{"formula": "Ca2PtO4", "sg": "Pbam", "xc": "r²SCAN+rVV10", "remark": "doubtful", "hole effective mass (harmonic mean over directions) [m_e]": 2.073}